Crystal & Space group & Functional & Hole conductivity effective mass (directional harmonic mean) [mₑ] \\
\hline
ZnCd2Mg3S6 & P3m1, trigonal & MGGAC & 0.729 \\